First-principles data

We ran r2SCAN meta-GGA on Pd9Ge2Te6 (Cm) and found that its theoretical density is 8.43 g/cm^3, its cohesive energy per atom is 3.79 eV atom⁻¹ and its total DOS at the Fermi energy is 0.376 per eV per atom.